Compound  Space group  Case  Theory  Remark  Result
VSeTe  -  2D slab, on the lattice of MoSeTe  DFT (PBEsol)  doubtful: the smearing may have much effect on the result  calculated electronic band gap 0.00 eV
ZrVNiSi2  I-4m2  -  SevenNet-0 (machine-learned potential)  -  mean atomic volume 14.8 Å³ per atom
SnS2 (tin(IV) sulfide)  Fd-3m  -  PBE+D3(BJ)  -  electron effective mass m* 0.39 mₑ
L10 AuCu  P4/mmm  -  PBE+D3(BJ)  -  DOS within ~0.2 eV of EF 0.320 states/eV per atom
NbW3  Fm-3m  -  DFT (r2SCAN)  without LO-TO splitting  ω_max(Γ) 248 1/cm
Hf3VAlSi3  Pm  +2.4% uniaxial strain along [010]  DFT (PBE)  -  calculated electronic band gap 0.00 eV
hexagonal sodium antimonide  -  +1.5% biaxial strain in the (0001) plane, other dimensions held  WC  -  electron effective mass m* 0.06 mₑ
ZrWC2  Pmm2  -  DFT (PBEsol)  -  DOS within ~0.2 eV of EF 0.769 states/eV per atom; Fermi-surface average of vF 2.922 10⁵ m/s
InGa3Al2N6  Cm  -  DFT-LDA  doubtful: it includes the strain energy of another functional's geometry  enthalpy of formation -0.92 eV/atom
IrSb3 (iridium triantimonide)  Im-3  +1.6% uniaxial strain along [111]  vdW-DF-cx  doubtful: the gap is so narrow that the bands may be crossed or inverted  calculated direct band gap 0.095 eV
Zr2CO  Imma  -  SevenNet-0 (machine-learned potential)  -  mean atomic volume 12.7 Å³ per atom
ordered Ba0.75Sr0.25MnO3  P-3m1  -  PBEsol+U  not the ground state  largest on-site spin moment 2.877 Bohr magnetons